Q: What does harmonic transition-state theory on RPBE//rev-vdW-DF2 give for *NH3 + *Br → *NH2 + *HBr on ScSi(010) (Sc/Si-terminated, cell axes c < a < b) (remark: a lower minimum lies just before the saddle)?
A: The log10(kf/s⁻¹) at 200 °C, per site at unit coverages is -13.9, the log10(kf/s⁻¹) at 300 °C, per site at unit coverages is -9.3 and the log10(kf/s⁻¹) at 400 °C, per site at unit coverages is -6.1.

Q: What does harmonic transition-state theory on r2SCAN+rVV10//rev-vdW-DF2 give for the reaction SiH3N(CH3)2* → N(CH3)2* + SiH3* on Si-terminated CoSi2(111) precovered with 3.6 N(CH3)2 per nm² (1.12 nm² cell) (remark: the same calculation in rev-vdW-DF2 missed its lab check on clean surfaces' barriers; the barrier may be too high, as the path starts above the reactants' lowest state; the layer rearranges into a higher form than its reference, and a lower one may exist; the path may rise further; a lower path may have been missed; only an estimate, as no saddle converged; may be too fast, as any rise to the separated fragments isn't counted)?
A: The log10 of the forward rate coefficient in s⁻¹ at 200 °C is -8.1, the log10 of the forward rate coefficient in s⁻¹ at 300 °C is -4.7, the log10 of the forward rate coefficient in s⁻¹ at 400 °C is -2.3 and the log₁₀ of the reaction probability per gas-surface collision at 300 °C, without blocking by the layer is -17.0.

Task: estimate the harmonic transition-state theory on rev-vdW-DF2 result for SiBrN(CH3)2(ads) → N(CH3)2(ads) + SiBr(ads) on C49-TiSi2(021) (Si termination, a < c < b) (remark: this method missed its lab check on barriers).
Answer: log10 of the forward rate coefficient in s⁻¹ at 200 °C 10.6, log10 of the forward rate coefficient in s⁻¹ at 300 °C 11.0, log10 of the forward rate coefficient in s⁻¹ at 400 °C 11.4 and log10 kb (s⁻¹ per site, unit coverages) at 300 °C 7.2

Q: What does harmonic transition-state theory on RPBE//rev-vdW-DF2 give for the reaction RhF6* → RhF5* + F* on Rh(111) precovered with 9.9 H per nm² (1.01 nm² cell) (remark: may be too fast, as any rise to the separated fragments isn't counted)?
A: The log10 of the forward rate coefficient in s⁻¹ at 200 °C is 5.7, the log10 of the forward rate coefficient in s⁻¹ at 300 °C is 7.0 and the log10 of the forward rate coefficient in s⁻¹ at 400 °C is 7.9.